At the SevenNet-l3i5 (machine-learned potential) level, the tin hafnium sulfide SnHfS3 in No. 62 (-2% strain applied along the [010] axis) shows a strain energy per atom of 2.470 meV/atom and a longitudinal stress in uniaxial tension (+) or compression (−) of -1.585 GPa.
According to rigid-ion Morse (force field), the nickel aluminum oxide NiAl2O4 in No. 227 (-0.75% strain applied along the [110] axis) has a strain energy per atom of 0.385 meV/atom and a longitudinal stress in uniaxial tension (+) or compression (−) of -1.749 GPa.
According to GGA-PBE, B1 FLi (+0.5% (001) biaxial strain) has a strain energy per atom of 0.122 meV/atom and an average of the two in-plane principal stresses (tension taken as positive) of 0.618 GPa.
At the PET-OMAD-S (machine-learned potential) level, ordered NiGe0.5Si0.5 in No. 31 (-2% strain applied along the [100] axis) shows a strain energy per atom of 0.753 meV/atom and a longitudinal stress in uniaxial tension (+) or compression (−) of -0.963 GPa.